{"formula": "atomic I adsorbed on Si-terminated TaSi2(10-12)", "xc": "detailed balance with unit sticking on r2SCAN+rVV10//rev-vdW-DF2", "remark": "the same calculation in rev-vdW-DF2 missed its lab check on binding energies; the surface itself rearranges", "lg(k_des/s⁻¹) at T = 200 °C": -15.3, "lg(k_des/s⁻¹) at T = 300 °C": -10.1, "lg(k_des/s⁻¹) at T = 400 °C": -6.5}